crystal	case	method	remark	initial-state chemical shift of the Ga 1s binding energy from its mean in the defect-free film [eV]	initial-state chemical shift of the Ga 1s XPS binding energy from the same atom's defect-free value [eV]
amorphous InGaZnO_x (In/Ga/Zn molar ratio 1/4/1)	Ga atom (bonded to 4 O; 3.91 Å from the defect) at interstitial H (charge -1; as H on metal; nearest metals Ga at 1.7 Å, Zn at 1.8 Å, Ga at 2.8 Å, Ga at 3.0 Å and Ga at 3.1 Å)	r2SCAN	not checked against measurements; a learned potential made the glass; usually not the lowest form at this charge; without the cell's charged background, about 0.2 eV higher per unit of positive charge; with the core hole its sign may differ	-0.15	-0.40
amorphous oxide of In and Ga in the atomic ratio 1:2	Ga atom (bonded to 4 O; 3.06 Å from the defect) at an O vacancy holding two H (charge 0; as two H on metals; the missing O was bonded to 1 In and 2 Ga; nearest metals Ga at 2.0 Å, Ga at 2.2 Å, In at 2.3 Å, Ga at 2.8 Å and Ga at 3.5 Å)	r2SCAN	not checked against measurements; a learned potential made the glass; with the core hole its sign may differ	0.11	-0.07
amorphous oxide of Ga and Zn in the atomic ratio 2:1	Ga atom (bonded to 4 O; 3.76 Å from the defect) at an O vacancy holding two H (charge 0; as two H on metals; the missing O was bonded to 2 Ga and 2 Zn; nearest metals Ga at 2.2 Å, Ga at 2.4 Å, Zn at 2.5 Å, Zn at 2.6 Å and Ga at 3.6 Å)	r2SCAN	not checked against measurements; a learned potential made the glass; with the core hole its sign may differ	-0.07	0.07
amorphous Ga-Zn oxide (Ga:Zn = 5:1)	Ga atom (bonded to 4 O; 2.79 Å from the defect) at interstitial H (charge -1; as H on metal; nearest metals Ga at 1.6 Å, Ga at 2.3 Å, Ga at 2.8 Å, Ga at 2.9 Å and Zn at 3.0 Å)	r2SCAN	not checked against measurements; a learned potential made the glass; usually not the lowest form at this charge; without the cell's charged background, about 0.2 eV higher per unit of positive charge; with the core hole its sign may differ	0.01	-0.05
amorphous oxide of In and Ga in the atomic ratio 1:5	Ga atom (bonded to 4 O; 3.30 Å from the defect) at an O vacancy (charge 0; the missing O was bonded to 1 In and 2 Ga; nearest metals Ga at 1.6 Å, Ga at 2.1 Å, In at 2.2 Å, Ga at 3.0 Å and Ga at 3.3 Å)	r2SCAN	not checked against measurements; a learned potential made the glass; with the core hole its sign may differ	0.24	0.02